DFT results

oxygen on a monolayer of Ru on Pt(111), after 300 L of O2 at 600 K
functional: kinetic Monte Carlo on PET-MAD (a learned potential)
oxygen surface coverage: 0.89 ML

O hopping along O-Si⁴⁺-O at a Si(111)/SiO2 interface, model E (around 33: Si-O-Si 151° and 127°)
functional: PET-MAD (a learned potential)
site energy difference (final site minus initial site): 0.290 eV
activation energy for migration: 0.929 eV

chemisorbed oxygen on two monolayers of Ir on Rh(111) at -3.7% strain
functional: BEEF-vdW (Quantum ESPRESSO)
energy of adsorption of oxygen at 1/4 ML surface coverage: -1.30 eV
O adsorption energy (θ = 1/4 → 1/2 ML): -0.821 eV
change in work function at a coverage of 1/4 monolayer: 0.49 eV
frequency of the oxygen vibration normal to the surface at 1/4 ML coverage: 503 cm-1

atomic oxygen on the Ru(0001) surface following a 1 L O2 exposure at 300 K
functional: kinetic Monte Carlo on the mean of r2SCAN and BEEF-vdW
oxygen surface coverage: 0.15 ML

S_Ge at the a-Ti0.50Ge0.50/Ge contact (sample 1, plane 1, site 1, neighbours: 1 Ti, 4 Ge)
functional: r2SCAN (VASP, relaxed)
segregation energy relative to the bulk: -1.90 eV
electron injection barrier shift: -0.144 eV
V_doped − V_undoped: -4.73 Å³

B for Si in plane 4 (site 4, with 4 Si as neighbours) at a contact of amorphous Ti0.50Si0.50 on Si, sample 14
functional: r2SCAN (VASP, relaxed)
segregation energy relative to the bulk: -0.519 eV
electron injection barrier shift: 0.521 eV
V_doped − V_undoped: -10.9 Å³

Σ13(320) GB of Mo (structure II, one S_Mo each at the loosely and tightly packed sites)
functional: PET-MAD (a learned potential)
average segregation energy per defect: -2.08 eV
grain-boundary energy γ_GB: 0.0965 J m⁻²
GB expansion e_GB: 0.852 Å

2-fold supercell of the Σ5(210) grain boundary in copper with silicon replacing the host atom at the small-volume site
functional: DFT (r2SCAN)
average segregation energy per defect: -0.0250 eV
grain-boundary energy γ_GB: 0.994 J m⁻²
GB expansion e_GB: 0.784 Å
area-specific resistance (ASR): 0.3419 fΩ m²

Se_Ge at the a-Ti0.50Ge0.50/Ge contact (sample 1, plane 1, site 3, neighbours: 2 Ti, 3 Ge)
functional: r2SCAN (VASP, relaxed)
segregation energy relative to the bulk: -1.57 eV
electron injection barrier shift: -0.0576 eV
V_doped − V_undoped: 1.52 Å³

the insertion of In(CH3) into Cl2HSi-SnH3
functional: MP2 (PySCF)
barrier to insertion: 66.31 kJ mol⁻¹
reaction energy E_rxn: -69.23 kJ mol⁻¹
ΔE_ST of the inserting species: 200.55 kJ mol⁻¹

a Σ17(223) grain boundary in Cu, second form, with S for its tight atom
functional: PET-MAD (a learned potential)
average segregation energy per defect: -0.0745 eV
grain-boundary energy γ_GB: 0.856 J m⁻²
GB expansion e_GB: 0.799 Å

Ga-on-Si defect in atomic layer 5 (site 1, next to 4 Si atoms) of the Si/amorphous Ti0.50Si0.50 junction, sample 7
functional: a tunnelling model on HSE06+SOC
log10 of the specific contact resistance in Ω cm²: -9.37

a-Ti0.50(Si,Ge)0.50/Si0.5Ge0.5 contact sample #13 with Ga_Ge at film site #1 (5 Ti + 1 Ge coordination)
functional: a tunnelling model on r2SCAN (VASP, relaxed, k points: 4)
log10 of the specific contact resistance in Ω cm²: -9.00

oxygen adsorbed on +5%-strained Al(111) with a subsurface Pt layer
functional: HSE06 (our DFT code, free layers: 2, k points: 12, layers: 4)
energy of adsorption of oxygen at 1/4 ML surface coverage: -4.54 eV
O adsorption energy (θ = 1/4 → 1/2 ML): -4.83 eV
incremental adsorption energy of O from 1/2 to 1 ML coverage: -5.44 eV
change in work function at a coverage of 1/4 monolayer: -0.04 eV

copper defect of charge +1 moving along an O-Si⁴⁺-O linkage in amorphous SiO2 (structure B, around site 61, Si-O-Si bridging angles 130° and 164°)
functional: PET-MAD (a learned potential)
site energy difference (final site minus initial site): -1.66 eV
activation energy for migration: 0.0363 eV

P hopping along Si²⁺-O-Si²⁺ at a thick Si(001)/SiO2 interface, model D (across 19: Si-O-Si 147°) at +0.5% strain
functional: HSE06 (CP2K, on a learned potential's structure, mesh: 2)
defect formation energy relative to the atom in c-Si: 2.54 eV
site energy difference (final site minus initial site): 0.177 eV